perturbation theory (r2SCAN) predicts that Ga2SiS [I-42d] has an electronic contribution to the dielectric constant as entered in AMSET of 10.2.
perturbation theory (r2SCAN) gives Sc2TeS2 [Immm] an electronic contribution to the dielectric constant as entered in AMSET of 8.8.
perturbation theory (r2SCAN) predicts that Mg2SeS [Pna21] (temperature: 600, bands: hse06, carriers: electrons, doping: 19) has an electronic contribution to the dielectric constant as entered in AMSET of 4.0.
perturbation theory (r2SCAN) gives trirutile ZnSb2O6 an electronic contribution to the dielectric constant as entered in AMSET of 4.2.
perturbation theory (r2SCAN) predicts that InSbS4 [P2/m] has an electronic contribution to the dielectric constant as entered in AMSET of 7.6.
perturbation theory (r2SCAN) gives NaAgGa2O4 [P-3m1] (temperature: 900, bands: hse06, carriers: electrons, doping: 19) an electronic contribution to the dielectric constant as entered in AMSET of 4.4.
perturbation theory (r2SCAN+U) predicts that CuVO4 [Imma] has an electronic contribution to the dielectric constant as entered in AMSET of 8.4.
perturbation theory (r2SCAN) predicts that KP [P212121] has an electronic contribution to the dielectric constant as entered in AMSET of 5.7.
perturbation theory (r2SCAN) predicts that CdBeSe2 [I-42d] (temperature: 300, bands: hse06, carriers: holes, doping: 19) has an electronic contribution to the dielectric constant as entered in AMSET of 6.1.
perturbation theory (r2SCAN) gives Mg2GaPN4 [Pmn21] an electronic contribution to the dielectric constant as entered in AMSET of 4.4.
perturbation theory (r2SCAN) predicts that InSbSe3 [P21/m] has an electronic contribution to the dielectric constant as entered in AMSET of 13.8.
perturbation theory (r2SCAN) predicts that CdAlSbSe [I212121] (temperature: 600, bands: hse06, carriers: holes, doping: 19) has an electronic contribution to the dielectric constant as entered in AMSET of 8.4.
perturbation theory (r2SCAN) predicts that Zn2SiSe4 [I-42m] has an electronic contribution to the dielectric constant as entered in AMSET of 6.2.
perturbation theory (r2SCAN) predicts that LaRhTeO6 [P-31c] has an electronic contribution to the dielectric constant as entered in AMSET of 4.6.
perturbation theory (r2SCAN) predicts that cubic Hf3N4 has an electronic contribution to the dielectric constant as entered in AMSET of 10.1.
perturbation theory (r2SCAN) gives LaAgOTe [P4/nmm] an electronic contribution to the dielectric constant as entered in AMSET of 7.5.
perturbation theory (r2SCAN) predicts that Cd4SiSe6 [Cc] has an electronic contribution to the dielectric constant as entered in AMSET of 6.6.
perturbation theory (r2SCAN) predicts that Sc4C3 [I-43d] has an electronic contribution to the dielectric constant as entered in AMSET of 16.5.
perturbation theory (r2SCAN) predicts that BiZnO3 [R3] has an electronic contribution to the dielectric constant as entered in AMSET of 6.5.
perturbation theory (r2SCAN) predicts that AgCd2AlSe4 [I-42m] has an electronic contribution to the dielectric constant as entered in AMSET of 6.3.
perturbation theory (r2SCAN) predicts that Cd3Se2S [Cmc21] has an electronic contribution to the dielectric constant as entered in AMSET of 6.0.
perturbation theory (r2SCAN+U) predicts that Sr4Cu2O7 [C2/m] (temperature: 900, bands: hse06, carriers: electrons, doping: 19) has an electronic contribution to the dielectric constant as entered in AMSET of 4.7.
perturbation theory (r2SCAN) predicts that BaLaGa3O7 [Cmm2] has an electronic contribution to the dielectric constant as entered in AMSET of 3.5.
perturbation theory (r2SCAN) gives AgHg2AlSe4 [I-42m] an electronic contribution to the dielectric constant as entered in AMSET of 9.0.